Formula, Symmetry, System, Theory, Remark, Result
Mg2 O4 Si1, P3̄m1, "Pt incorporated on the Mg sublattice (site 2 of 2), 12.5% Pt substitution", MS-B86bl, -, M_tot per cell 1.999 μB; maximum atom-resolved spin moment 1.293 μB
Au1 Ba1 Mg2, Cmcm, -, PBEsol+D3, -, DOS near E_F (about ±0.2 eV) 0.565 states/eV per atom
ordered SnAs₀.₈P₀.₂(100), I4/mmm, slab thickness = 6.0 Å, HISS, doubtful: the cell's symmetry or starting geometry may have kept it from a lower structure, DOS near E_F (about ±0.2 eV) 0.404 states/eV per atom
TiClI2, Cmcm, -, HSE06+D3(BJ), -, calculated largest eigenvalue gap in the neighborhood of the Fermi level 1.693 eV; calculated electronic gap between occupied and empty levels 1.693 eV; maximum atom-resolved spin moment 0.872 μB